Calculated properties

CH3OH* decomposition to CH3O* + H* over Mo(110) in the presence of coadsorbed ethylcyclopentadienyl (EtCp) at 2.3 nm⁻² (lateral cell area: 1.75 nm²) was studied in harmonic transition-state theory on RPBE//rev-vdW-DF2, where its common logarithm of the rate constant of the back reaction in s⁻¹ per site, at 300 °C and unit coverages equals 1.4 and its log10 γ (reaction probability per gas-phase collision with the surface, no blocking by the layer, 300 °C) equals -10.6. the reaction AlH2(EtCp)* → AlH2* + (EtCp)* on Al/Ru-terminated RuAl(110) was studied in harmonic transition-state theory on optB88-vdW//rev-vdW-DF2 (remark: the same calculation in rev-vdW-DF2 missed its lab check on barriers; close to its periodic image, so may depend on the cell's size; the barrier may be too low, as DFT didn't follow the whole path), where its common logarithm of the rate constant of the back reaction in s⁻¹ per site, at 300 °C and unit coverages equals 2.8 and its log10 of the reactive sticking coefficient at 300 °C equals 0.0. the Rh(100) surface reaction between an adsorbed hfac ligand and NH3* that produces H(hfac)* and NH2* (Hhfac: hexafluoroacetylacetone (enol), hfac: hexafluoroacetylacetonate) was studied in harmonic transition-state theory on rev-vdW-DF2 (remark: this method missed its lab check on barriers), where its common logarithm of the rate constant of the back reaction in s⁻¹ per site, at 300 °C and unit coverages equals 5.8. Within harmonic transition-state theory on optB88-vdW//rev-vdW-DF2, the reaction SiF4* → SiF3* + F* on Si-terminated tetragonal WSi2(112) precovered with 14.5 Si per nm² (1.24 nm² cell) (remark: the same calculation in rev-vdW-DF2 missed its lab check on clean surfaces' barriers; the surface itself rearranges; an adsorbed state may be short-lived; the barrier may be far too high, as the path may not begin at the reactant's lowest pose; the search may have missed a lower arrangement of the layer; DFT didn't follow the whole path) is found to have a common logarithm of the rate constant of the back reaction in s⁻¹ per site, at 300 °C and unit coverages of -4.0. Within harmonic transition-state theory on RPBE//rev-vdW-DF2, Ir–ring bond cleavage in Ir(cyclo[CCHCHCHCH])(CH2CHCHCH2)* on Ir(100) to give adsorbed Ir(CH2CHCHCH2) and adsorbed cyclo[CCHCHCHCH] is found to have a common logarithm of the rate constant of the back reaction in s⁻¹ per site, at 300 °C and unit coverages of 8.3. the reaction Hf(CH3)2Cp2* → Hf(cyclo[CCHCHCHCH])(CH3)2(Cp)* + H* on Hf/N-terminated HfN(100) was studied in harmonic transition-state theory on optB88-vdW//rev-vdW-DF2 (remark: the same calculation in rev-vdW-DF2 missed its lab check on barriers; the saddle has no imaginary mode on a rigid slab), where its common logarithm of the rate constant of the back reaction in s⁻¹ per site, at 300 °C and unit coverages equals -9.5 and its log10 of the reactive sticking coefficient at 300 °C equals -0.3. Within harmonic transition-state theory on r²SCAN+rVV10//rev-vdW-DF2, the reaction Ru(EtCp)(dmpd)* + O* → Ru(EtCp)* + CH3C(CH2)CHC(CH2)(CH3)O* on Ru(10-15) (dmpd: 2,4-dimethylpentadienyl) (remark: the same calculation in rev-vdW-DF2 missed its lab check on barriers; an adsorbate's ring lies on the surface, and has nearly left its metal; the saddle is only one stage's, and another may be higher; a lower path, on which other bonds change too, may exist; the barrier may be far too high, as the path may not begin at the reactant's lowest pose; DFT didn't follow the whole path) is found to have a common logarithm of the rate constant of the back reaction in s⁻¹ per site, at 300 °C and unit coverages of -24.1. the reaction cyclo[C(CCH2)CCHCHCH]* → cyclo[CCCHCHCH]* + CH2C* on Co/Si-terminated CoSi2(110) was studied in harmonic transition-state theory on rev-vdW-DF2 (remark: this method missed its lab check on barriers; the surface itself rearranges; the barrier may be too low, as DFT didn't follow the whole path), where its common logarithm of the rate constant of the back reaction in s⁻¹ per site, at 300 °C and unit coverages equals 2.8. Within harmonic transition-state theory on RPBE//rev-vdW-DF2, the reaction Al(CH3CH(CH2)CH3)(EtCp)* → Al(CH3CH(CH2)CH3)* + (EtCp)* on Al-terminated Ni2Al3(10-11) (remark: no saddle, as the path falls straight to the products) is found to have a common logarithm of the rate constant of the back reaction in s⁻¹ per site, at 300 °C and unit coverages of 4.1. the reaction Ti(N(CH3)2)4* → Ti(CH3NCH2)(N(CH3)2)3* + H* on Si/Ti-terminated C54-TiSi2(131) (axes a < b < c) was studied in harmonic transition-state theory on RPBE//rev-vdW-DF2, where its common logarithm of the rate constant of the back reaction in s⁻¹ per site, at 300 °C and unit coverages equals 1.8 and its log10 of the reactive sticking coefficient at 300 °C equals -21.4.